Computed values

1. amorphous indium zinc oxide with an atomic In:Zn ratio of 1:3, O atom (neighbours Zn at 1.90 Å (which has 4 O), In at 2.10 Å (5 O), In at 2.12 Å (6 O)), undefected host, quenched structure no. 5, broadening width 1 eV, energies corrected to reproduce the experimental peak in ZnO: LAK with a full core hole on r²SCAN geometries (remark: such values missed their lab check; a learned potential made the glass) O K-edge XANES onset energy at σ = 0.25 Mb 531.38 eV, center of gravity of the O K-edge absorption from 528 to 548 eV 538.51 eV, E_peak (O K-edge XAS, peak 1 of 3) 533.8 eV, energy of the 2nd of 3 maxima in the oxygen K-edge X-ray absorption spectrum 538.8 eV, energy of the 3rd of 3 absorption maxima at the oxygen K edge 544.9 eV
2. InGaZnO₄ (amorphous, quench rate = 270 K/ps), random O atom, undefected: r²SCAN with half a core hole (remark: such values missed their lab check; a learned potential made the glass) onset energy of oxygen K-shell absorption (0.25 Mb crossing, 1 eV spectral broadening, calibrated with the measured ZnO peak, average of the 8 atoms with bonds to 2 In and 1 Ga) 531.68 eV, mean O K-edge absorption onset over the 3 sites bonded to 2 In, 1 Ga and 1 Zn (cross-section threshold 0.25 Mb, 1 eV broadening, calibrated to the measured ZnO peak) 532.08 eV, onset energy of oxygen K-shell absorption (0.25 Mb crossing, 1 eV spectral broadening, calibrated with the measured ZnO peak, average of the 3 atoms with bonds to 2 In and 2 Zn) 531.80 eV, onset energy of oxygen K-shell absorption (0.25 Mb crossing, 1 eV spectral broadening, calibrated with the measured ZnO peak, average of the 5 atoms with bonds to 3 In and 1 Zn) 531.67 eV, onset energy of oxygen K-shell absorption (0.25 Mb crossing, 1 eV spectral broadening, calibrated with the measured ZnO peak, average of the 5 atoms with bonds to 1 In and 2 Ga) 532.42 eV, mean O K-edge absorption onset over the 6 sites bonded to 1 In, 1 Ga and 1 Zn (cross-section threshold 0.25 Mb, 1 eV broadening, calibrated to the measured ZnO peak) 531.91 eV